{"compound": "Te on S's site in free-standing monolayer 1T-ZrS2", "method": "r²SCAN+rVV10", "remark": "not checked against measurements", "E_f (q = 0) vs. solid Te and α-S [eV]": 1.20}
{"compound": "gaseous TiF4(NH3)", "method": "PBE0-D3(BJ)", "r(Ti-F) between the central atom and the ligand [angstrom]": 1.759, "r(Ti-N) between the central atom and the ligand [angstrom]": 2.300, "q_IAO of the central Ti [e]": 1.76, "central-atom Ti charge from Bader charge analysis [e]": 2.49}
{"compound": "Mg", "space_group": "I4/mmm", "system": "r2SCAN structure", "method": "r²SCAN + Boltzmann transport with a constant mean free path", "remark": "this method missed its lab check; in the main functional it relaxed into a higher symmetry; the lattice has imaginary phonons at 295 K in one or more functionals; the bands' parts of the mean Hall coefficient nearly cancel, so unequal scattering could change even its sign", "Hall carrier concentration n_H at 295 K (from the magnitude of the mean R_H) [×10²² cm⁻³]": 21.4, "Hall mobility at 295 K normalized to a 1 nm mean free path [cm²/(V s)]": 0.357}
{"compound": "amorphous Al2O3 surface with 7.2 fluorine atoms per square nanometer", "system": "etch step *AlF + HF(g) → *AlF-F + H (on 1 O) (HF splitting its H-F bond), at a site with one Al that starts bonded to F at 1.78, O at 1.80, O at 1.88, O at 1.88 and O at 1.88 Å, 1.11 nm² cell", "method": "RPBE//r²SCAN+rVV10", "remark": "not checked against measurements; one patch of a glass that a learned potential made; one site of one small amorphous model; the surface is metastable, as it has a lower form", "E_ads = E(surface + reactant) − E(surface) − E(reactant) [eV]": -0.62}
{"compound": "gas-phase ion-pair formation e⁻ + MgEt(OH) → Mg(OH)⁻ + C2H5⁺ + e⁻", "method": "B2GP-PLYP-D3(BJ)//ωB97X-D3(BJ)", "remark": "not checked against measurements", "thermodynamic threshold energy at 0 K [eV]": 9.38}
{"compound": "Si at the Σ7 (321)[-111] symmetric tilt grain boundary in bcc Mo", "system": "1.08 solute atoms per nm²", "method": "RPBE", "remark": "the same calculation in r2SCAN missed its lab check", "ΔE_seg of the lowest-energy segregation site vs. the most stable bulk Mo site (negative = favourable) [eV]": -0.91}
{"compound": "one excess La atom in hydrogenated a-SiCN at 39 at.% H", "system": "charge +3, Fermi level at mid-gap, mean over cells' lowest sites", "method": "DFT-r2SCAN", "remark": "not checked against measurements; the glass is a bond-switching model; the glass settled further in some cells", "formation energy with μ_La = E(bulk La) [eV]": 2.21, "E_sol (ref. free La atom) [eV]": -1.72}
{"compound": "bixbyite-type In2O3(111) with 10.1 HBr per nm² adsorbed on the clean surface", "system": "reaction HBr(g) → HBr(surface, split or whole), 1.78 nm² cell", "method": "HSE06//r²SCAN+rVV10", "remark": "not checked against measurements; a rebuilt layer, which a real surface needn't reach", "average reaction energy from zero to this coverage [eV]": -1.29, "interval-averaged reaction energy (coverage from 6.8/nm² to the current coverage) [eV]": -0.66}
{"compound": "IGZO", "space_group": "P2/m, #10", "system": "pair made of the indium vacancy and substitutional lithium on the zinc site (VIn–LiZn), with its cations ordered, on the In site with 6 O neighbours at a mean 2.19 Å, net spin 3 μB at charge +1 and 2 μB at charge 0", "method": "HISS", "remark": "the same atoms are lower as another defect; this method missed its lab check", "(+/0) thermodynamic transition level above the valence band edge [eV]": 0.92, "(+/0) thermodynamic transition level below the conduction band edge [eV]": 3.12}
{"compound": "near-interfacial H_i defect in an a-HfO2/a-In3GaZn2O8 stack", "system": "2.9 Å into the amorphous HfO2 from interface 2, bonded to 1 O at charge +1, bonded to 2 Hf + 1 Zn at charge -1", "method": "DFT-r2SCAN", "remark": "one site in one model; shallow levels aren't counted", "equilibrium charge state over the entire bandgap of amorphous In3GaZn2O8 [e]": 1}
{"compound": "ZrRu3C (zirconium ruthenium carbide)", "space_group": "Pm-3m, #221", "system": "r2SCAN structure", "method": "r²SCAN + SOC + Boltzmann transport with a constant relaxation time", "remark": "the same calculation in r2SCAN missed its lab check on Hall coefficients for a constant mean free path; the mean Hall coefficient's sign depends on the scattering that is assumed", "ordinary Hall effect (OHE) coefficient at 295 K (weak field, negative for electrons) [×10⁻¹⁰ m³/C]": 1.99}
{"compound": "Si0.5Ge0.5(100)-(2×1), with one H on each dimer atom", "system": "surface Si atom (bonded to 3 Ge, and to O of the adsorbate; 1.2 Å below the adsorbate-free surface's top heavy atom) beside reacted O3 (split into O (on Si) and O2 (on Ge and Si)), coverage 0.82 per nm²", "method": "HSE06 ΔSCF on r²SCAN+rVV10 geometries", "remark": "one random arrangement of the alloy; other products may be lower", "Si 2p3/2 binding energy (referenced to the vacuum level of the adsorbate-free surface, calibrated to one measured line) [eV]": 104.84, "Si 2p3/2 binding energy shift relative to the substrate peak [eV]": 0.84}